PtGe (Pnma), in the unit cell of NiGe / PBE / electronic density of states near the Fermi level (within about 0.2 eV): 0.214 states/eV per atom
CrNbMo2C2 (P3m1) / PBEsol / electronic density of states near the Fermi level (within about 0.2 eV): 0.537 states/eV per atom / ħω_p (directional average): 4.553 eV / ħω_p,ab: 4.609 eV / bare c-axis plasma frequency ωp,c: 4.438 eV / ρ × λ (directional average): 10.66 10⁻¹⁶ Ω m² / ρλ figure of merit for basal-plane transport: 9.873 10⁻¹⁶ Ω m²
HfVMo2 (P2/m) / RPBE / electronic density of states near the Fermi level (within about 0.2 eV): 1.118 states/eV per atom / average Fermi velocity: 3.881 10⁵ m/s
AuCuSn2 (Imm2), (100)-plane biaxial strain: +3%, cell clamped out of plane / LDA / electronic density of states near the Fermi level (within about 0.2 eV): 0.371 states/eV per atom
Ti2CSi (R-3m), under biaxial strain of +0.8% in the (0001) plane / PBE / electronic density of states near the Fermi level (within about 0.2 eV): 0.471 states/eV per atom / average Fermi velocity: 4.070 10⁵ m/s
TiAl2 (Cmmm), shear strain of +1.8% between the [010] and [100] directions / SCAN / electronic density of states near the Fermi level (within about 0.2 eV): 0.397 states/eV per atom
Cd3AsP (Cmme) / PBE / electronic density of states near the Fermi level (within about 0.2 eV): 0.195 states/eV per atom
SmPdGa3 (I-4m2) / PBE / electronic density of states near the Fermi level (within about 0.2 eV): 1.909 states/eV per atom / spin polarization ratio near the Fermi energy: 74.36 % / largest local magnetic moment (spin contribution): 5.424 μB
CaCu5-type YNi5, under biaxial strain of +1% in the (0001) plane / PBEsol / electronic density of states near the Fermi level (within about 0.2 eV): 1.056 states/eV per atom / spin polarization ratio near the Fermi energy: -21.99 % / largest local magnetic moment (spin contribution): 0.329 μB / E(ε) − E(0): 2.385 meV/atom / mean in-plane stress (negative in compression): 3.023 GPa
LiLa2ZnIn2 (P-6m2) / PBE / electronic density of states near the Fermi level (within about 0.2 eV): 1.121 states/eV per atom
ordered Al2Se1.5Te1.5 (P2/m) / LDA / electronic density of states near the Fermi level (within about 0.2 eV): 0.169 states/eV per atom
ordered Nb0.5Ta0.5C (R-3m) / PBE / electronic density of states near the Fermi level (within about 0.2 eV): 0.345 states/eV per atom / average Fermi velocity: 7.355 10⁵ m/s